Formula; Symmetry; Case; Theory; Remark; Result
Pt5Ge; C2/m; interstitial Ga; r²SCAN; with one Ge atom pushed out of its site, with the framework broken; Ga–host binding energy for a single guest atom -0.50 eV
LaCu₅Si₃(113) surface; Cmcm, no. 63; -; RPBE; -; RPBE adsorption energy of N -0.34 eV